Simulation summary

With SCAN, we obtain for KBa3Ti4H4O8 (P4/mmm, tetragonal) a largest site-resolved magnetic moment of 0.49 μ_B, a J_s of 0.00 T, an absolute value of the spin polarization at E_F of 0.00 % and an energy gain of the FM state over the most stable alternative spin configuration of -16 meV per magnetic atom.